Simulation summary

Compound  Symmetry  Case  Functional  Remark  Surface energy [J/m2]
Pt2NiCu3  C2/m  (100) surface, 7.8 Å film  PBEsol  -  2.26
ScZrP2  R-3m  (11-20) surface, 3.7 Å film  r²SCAN+SOC  doubtful: it includes the strain energy of another functional's geometry  1.48
intermetallic WNiAl  Cmmm  (100) slab, 8.1 Å film  HISS+SOC  doubtful: it includes the strain energy of another functional's geometry  2.57
In5NAs3Sb  R3m  (11-20) slab, 8.4 Å film  SG4  doubtful: it includes the strain energy of another functional's geometry  0.29